DFT results

Formula, System, Theory, "Average anion displacement during polarization switching, measured against the cations [Å]", Anion effective charge Z_eff averaged over its displacement [e]
wurtzite AlN with 8.33% Mg and 8.33% Ti on the cation sublattice, "Al₄₀Mg₄Ti₄N₄₈ SQS (one configuration), (0001) film strained biaxially by -3%, homogeneous +P to -P or reverse switching through the layered hexagonal structure", r2SCAN+rVV10, 1.269, -2.92